Formula, System, Functional, Remark, Result
"model SiOCH: methylated a-SiO2, 2.8 Si-CH3 nm⁻², 1.4 OH nm⁻²", "reaction O-H* + WCl5 → O-WCl4* + HCl, slab cell with a surface area of 1.45 nm²", HSE06-D3(BJ)//r2SCAN+rVV10 with a ωB97M-V cluster correction, r2SCAN+rVV10 missed its lab check on barriers; one patch of a glass that a learned potential made; the slab may have a lower form, energy of the transition state with respect to the separated reactants -0.35 eV
clean W(110), "reaction AcOH → C2H3O2* + H* (by C-H scission; AcOH = acetic acid), slab cell with a surface area of 1.13 nm²", rev-vdW-DF2//r2SCAN+rVV10, r2SCAN+rVV10 missed its lab check on barriers, energy of the transition state with respect to the separated reactants -0.96 eV
hydrogenated amorphous silicon carbonitride (SiCN:H) with 39% H (modelled as Si36N22C28H54), "reaction Si-CH3 + H2 → Si-H + CH4 of one molecule with one Si-CH3 bond, at one 1.87 Å bond picked for a low transition state, with the attacked Si bonded to 2 N and 2 C, and the leaving C to 3 H and 1 Si at angles of 109°, 110° and 114° to the bond", rev-vdW-DF2 on r2SCAN+rVV10 geometries, "barely checked against measurements; the glass is a bond-switching model; other bonds change too; probably about 0.2 eV too low, to judge by coupled cluster on molecules", ΔE‡ (relative to the separated gas molecule and glass) 2.50 eV; E_act with respect to the molecule's most favorable state next to the bond 2.60 eV
clean Ru(0001), "reaction Ru(chd)(CO)3 → C9H7O3Ru* + H* (by C-H scission; Ru(chd)(CO)3 = tricarbonyl(1,3-cyclohexadiene)ruthenium) at a full inhibitor layer of acetylacetone (enol) (bound by Hacac → C5H7O2* + ½ H2; 2.5 per nm²), slab cell with a surface area of 1.57 nm²", rev-vdW-DF2//r2SCAN+rVV10, "not checked against measurements; the inhibitors move aside, over an unknown barrier", "energy of the transition state with respect to the separated reactants 0.80 eV; reaction barrier from the adsorbed state 1.47 eV; shift of the transition-state energy by the inhibitor, inhibited less uninhibited surface, each at its best site 3.21 eV; ΔE_rxn (separated reactants → adsorbed products) 0.44 eV"
clean Cu(111), "reaction RuO4 → RuO3* + O* at a full inhibitor layer of butanoic acid (bound by nPrCOOH → C4H7O2* + ½ H2; 6.1 per nm²), less one molecule per cell,, slab cell with a surface area of 1.48 nm²", rev-vdW-DF2//r2SCAN+rVV10, "not checked against measurements; the inhibitors move aside, over an unknown barrier; the top may be a constrained point on the way into the layer", "energy of the transition state with respect to the separated reactants -0.35 eV; shift of the transition-state energy by the inhibitor, inhibited less uninhibited surface, each at its best site 1.45 eV"
bare C54-TiSi2(001), "reaction MoCl5 → MoCl4* + Cl* at a full inhibitor layer of aniline (bound by aniline → C6H6N* + H*; 4.5 per nm²), less one molecule per cell,, 1.57 nm² cell", r2SCAN+rVV10, "not checked against measurements; from a constrained structure, not a true saddle; the inhibitors move aside, over an unknown barrier; the slab has a lower form", "energy of the transition state with respect to the separated reactants -2.39 eV; reaction barrier from the adsorbed state 0.03 eV; shift of the transition-state energy by the inhibitor, inhibited less uninhibited surface, each at its best site 4.86 eV"
BSG dielectric containing four boron atoms per 15 silicon atoms (represented by Si30B8O72), "reaction B-O + NH3 → B-NH2 + H-O of one molecule with one B-O bond, mean of representative bonds, n = 3", r2SCAN+rVV10, "barely checked against measurements; the glass is a bond-switching model; probably about 0.2 eV too low, to judge by coupled cluster on molecules", ΔE‡ (relative to the separated gas molecule and glass) 0.77 eV
non-crystalline Al2O3 with 7.2 surface OH groups per square nanometer, "reaction O-H* + Ru(EtCp)2 → O-Ru(EtCp)* + EtCpH (Ru(EtCp)2 = bis(ethylcyclopentadienyl)ruthenium) at a full inhibitor layer of bis(dimethylamino)dimethylsilane (bound by SiMe2(NMe2)2 + H* → SiC4H12N* + C2H7N; 1.8 per nm²), less one molecule per cell,, slab cell with a surface area of 1.11 nm²", HSE06-D3(BJ)//r2SCAN+rVV10, not checked against measurements; an unconfirmed saddle; one patch of a glass that a learned potential made; the slab has a lower form, "energy of the transition state with respect to the separated reactants 0.92 eV; reaction barrier from the adsorbed state 2.20 eV; shift of the transition-state energy by the inhibitor, inhibited less uninhibited surface, each at its best site -0.04 eV"
otherwise H-covered 4H-SiC(000-1) with bilayer steps, "reaction SiH2(g) + CH3* → CH2(SiH3)* (insertion in a surface bond) at a surface Si atom at a step's edge, a neighbouring Si bears H, 2.62 nm² cell", HSE06-D3(BJ)//r2SCAN+rVV10, not checked against measurements; a structure isn't fully relaxed, ETS − E(separated reactants) 0.41 eV
"NH2/NH-terminated amorphous Si3N4 (4.3 NH2/nm², 4.3 NH/nm²)", "reaction [C2F3O2]* + HfCp(NMe2)3 → NMe2* + [C2F3O2]Hf(C5H5)(NMe2)2 (HfCp(NMe2)3 = (cyclopentadienyl)tris(dimethylamido)hafnium) at a full inhibitor layer of CF3COOH (bound by CF3COOH + NH2* → C2O2F3* + NH3; 3.4 per nm²), less one molecule per cell,, slab cell with a surface area of 1.16 nm²", ωB97M-V//r2SCAN+rVV10, not checked against measurements; a higher saddle may lie on the way; an unconfirmed saddle; its edge-sharing tetrahedra may be unusually reactive; one patch of a glass that a learned potential made; the slab has a lower form, energy of the transition state with respect to the separated reactants 2.08 eV; reaction barrier from the adsorbed state 3.19 eV
clean Mo(110), "reaction MoCl5 → MoCl4* + Cl* at a full inhibitor layer of hexafluoroacetylacetone (enol) (bound by Hhfac → C5HO2F6* + ½ H2; 2.6 per nm²), slab cell with a surface area of 1.54 nm²", optB88-vdW//r2SCAN+rVV10, "not checked against measurements; from a constrained structure, not a true saddle; the top may be a constrained point on the way into the layer", energy of the transition state with respect to the separated reactants 0.41 eV
phosphosilicate glass (PSG) with P:Si = 1:8 (Si32P4O74 model), "reaction Si-O + H2 → Si-H + H-O of one molecule with one Si-O bond, scission of a representative 1.63 Å bond, with 4 O around the attacked silicon and 2 Si subtending 130° at the leaving oxygen", rev-vdW-DF2 on r2SCAN+rVV10 geometries, "barely checked against measurements; the glass is a bond-switching model; probably about 0.2 eV too low, to judge by coupled cluster on molecules", ΔE‡ (relative to the separated gas molecule and glass) 2.56 eV; E_act with respect to the molecule's most favorable state next to the bond 2.69 eV